Calculated properties

PBEsol gives the MnP-type NiSi (111) twin boundary with Mn in place of Ni (with 0.88 solute atoms per square nanometre) (remark: not checked against measurements; the functionals disagree on the sign) a most-stable-site segregation energy, bulk NiSi same-site reference, negative when bound of 0.01 eV.